Calculated properties

| crystal | space group | case | theory | remark | zero-field splitting D (spin-spin part only) [MHz] | size of the zero-field splitting E (spin-spin part only) [MHz] |
|---|---|---|---|---|---|---|
| 3C-SiC | F-43m | defect pair of oxygen incorporated on the carbon sublattice and a silicon vacancy defect, 3C structure, net charge 0, electron spin 1, approximate point group C3v | PBEsol on HSE06 geometries | such values missed their lab check; not corrected for spin contamination | 1796 | 0.00 |